Calculations on tetragonal Hf₂TiTaN [P4/mmm, tetragonal] with rev-vdW-DF2 yield a density of states N(E) averaged over approximately E_F ± 0.2 eV of 0.645 states/eV per atom.
Calculations on TiOsCoGa [F-43m] with vdW-DF3-opt2 yield a calculated E_gap of 0.00 eV.